First-principles data

DFT (r2SCAN) run on Mg3Pt12Ag (space group P4/mmm), neutral Pt vacancy (site 2 of 5), 32-atom cell finished: avg. 1NN radial relaxation around the defect (+ outward, − inward) = -0.013 angstrom, max. displacement of host atoms = 0.026 angstrom
DFT (r2SCAN) run on Mn₁₂Ge₅ (space group No. 155), neutral missing germanium atom (v_Ge) (11-fold site), cell size N_atoms = 34 finished: avg. 1NN radial relaxation around the defect (+ outward, − inward) = -0.100 angstrom, max. displacement of host atoms = 0.765 angstrom
DFT-PBEsol run on ordered InAs₀.₂₅Sb₀.₇₅ (space group No. 2), neutral indium-on-antimony antisite defect (In_Sb) (site 1 of 2), cell size N_atoms = 32 finished: avg. 1NN radial relaxation around the defect (+ outward, − inward) = 0.160 angstrom, max. displacement of host atoms = 0.219 angstrom
DFT (r2SCAN) run on Ti₃Ge₂ (space group No. 127), neutral germanium-on-titanium antisite defect (Ge_Ti) (4-fold site), cell size N_atoms = 30 finished: avg. 1NN radial relaxation around the defect (+ outward, − inward) = 0.077 angstrom, max. displacement of host atoms = 0.077 angstrom
DFT (r2SCAN) run on CaTl₃ (space group No. 221), neutral missing thallium atom (v_Tl), cell size N_atoms = 32 finished: avg. 1NN radial relaxation around the defect (+ outward, − inward) = -0.045 angstrom, max. displacement of host atoms = 0.066 angstrom
DFT (r2SCAN) run on MgPtPdGe (space group No. 216), neutral missing platinum atom (v_Pt), cell size N_atoms = 32 finished: avg. 1NN radial relaxation around the defect (+ outward, − inward) = -0.073 angstrom, max. displacement of host atoms = 0.200 angstrom
DFT-PBEsol run on ordered Si₀.₅Ge₀.₂₅Sn₀.₂₅ (space group No. 25), neutral tin-on-silicon antisite defect (Sn_Si) (site 2 of 4), cell size N_atoms = 32 finished: avg. 1NN radial relaxation around the defect (+ outward, − inward) = 0.174 angstrom, max. displacement of host atoms = 0.215 angstrom
DFT (r2SCAN) run on TaMo₃Ge₄Si₄ (space group No. 6), neutral missing silicon atom (v_Si) (next to 2 Ge, 2 Mo, 2 Si and 2 Ta), cell size N_atoms = 24 finished: avg. 1NN radial relaxation around the defect (+ outward, − inward) = -0.017 angstrom, max. displacement of host atoms = 0.112 angstrom